First-principles data

Q: What does r2SCAN + transition-state theory with a kT/h prefactor give for an O vacancy near the interface of amorphous Al2O3 on amorphous InGaZnO4 (2.4 Å into the amorphous InGaZnO4 from interface 1, total charge +1, reaction: H in the O vacancy → the vacancy + H on a nearby anion) (remark: one path at one site in one model; the products have a lower arrangement; not checked against measurements)?
A: The decadic logarithm of the ZPVE-corrected rate constant of the reverse reaction in s⁻¹ at 125 °C is 3.3 and the decadic logarithm of the ZPVE-corrected rate constant of the reverse reaction in s⁻¹ at 400 °C is 7.5.

Task: estimate the r2SCAN with a full core hole result for an O atom (neighbours Zn at 2.00 Å (which has 4 O), In at 2.04 Å (5 O), Ga at 2.04 Å (5 O), In at 2.33 Å (5 O); 2.92 Å from the defect) at an O vacancy (charge 0; the missing O was bonded to 2 In and 2 Zn; nearest metals Zn at 1.7 Å, In at 1.9 Å, In at 2.1 Å, Zn at 2.6 Å and Zn at 3.2 Å) in melt-quenched amorphous InGaZnO4 (quench rate 270 K/ps) (remark: such values missed their lab check; a learned potential made the glass).
Answer: shift in the O K-edge absorption threshold with respect to the same atom without the defect -0.86 eV and ΔE_centroid (O K-edge XAS, relative to the same atom without the defect) 0.03 eV

Task: estimate the r2SCAN+rVV10 with PBEsol's Born charges and ε∞ result for TiO2 in the rutile structure with Al on 2 of the Ti sites and 1 O site left vacant in 8 formula units (lowest-energy ordering sampled, (101) thin film, biaxial misfit strain of -2%, P1 structure, undistorted rutile axes, clamped single domain at 0 K) (remark: this method missed its lab check; undoped rutile TiO2 comes out much too soft).
Answer: ΔD/(ε0 ΔE) normal to the film between E = ±1 MV/cm 56.8, induced polarization along the film normal at E = 1 MV/cm (stiffer bias polarity) 4.84 μC cm⁻² and electrostatic energy density stored at 1 MV/cm in the dielectrically stiffer direction along the film normal 2.38 J/cm³

Q: What does HSE06-D3(BJ)//r2SCAN+rVV10 give for the etch step (*O)3SiF + MeOH(g) → (*O)2SiF(OCH3) + *OH (MeOH breaking the Si-O back bond) on amorphous SiO2 with 4.1 OH per nm² (at the Si that starts bonded to F at 1.58, O at 1.60, O at 1.61 and O at 1.63 Å, whose 1.63 Å bond breaks, 1.45 nm² cell) (remark: one patch of a glass that a learned potential made; one site of one small amorphous model; the reference surface relaxed to a lower form; the surface is metastable, as it has a lower form)?
A: The calculated band gap of the thin slab before the reaction step, including surface states is 7.35 eV, the highest occupied level of the slab relative to the vacuum level before reaction is -9.27 eV, the pre-reaction lowest unoccupied energy level of the slab with respect to vacuum is -1.92 eV, the calculated band gap of the thin slab at the transition state, including surface states is 7.32 eV and the calculated HOMO–LUMO gap of the thin slab with the reaction products adsorbed, including surface states is 7.53 eV.

Q: What does RPBE//r2SCAN+rVV10 give for the etch step (*Ge)(*Si)SiCl2 → the surface without it + SiCl2(g) (SiCl2 leaving; once the site has reacted with 1 HCl) on Si0.5Ge0.5(100)-(2×1), with one Cl on each dimer atom (1.22 nm² slab cell) (remark: r2SCAN+rVV10 missed its lab check on barriers; a lower path may exist; includes the strain of a crowded layer; one random arrangement of the alloy; the product is barely a minimum; the saddle may be that of another motion)?
A: The reverse reaction barrier with the products still adsorbed is 0.00 eV.

Q: What does r2SCAN+rVV10 give for Ru(EtCp)2 adsorbed on bare monoclinic ZrO2(-111) (intact molecule, surface coverage 0.75 nm^-2)?
A: The substrate deformation energy E_def,sub is 0.15 eV, the adsorbate distortion energy is 0.10 eV, the interaction energy of adsorbate and substrate frozen in their adsorbed geometries is -1.47 eV and the non-local dispersion part of the adsorption energy is -0.72 eV.

Q: What does ωB97M-V//ωB97X-D3(BJ) give for the gas-phase dissociation Ti(MeCp)Cl3⁺ → TiCl3⁺ + MeCp (remark: not checked against measurements)?
A: The dissociation energy at 0 K is 3.17 eV.

Task: estimate the rev-vdW-DF2 result for a 4-atom Cu cluster on monolayer 1T-SnS2 (lowest form found, unreacted with the surface) (remark: the same calculation in r2SCAN+rVV10 missed its lab check; a much lower form may have been missed; rests on an intact structure that is metastable against reacting with the surface; the flat form isn't level).
Answer: detachment energy of one atom to an isolated adatom 0.00 eV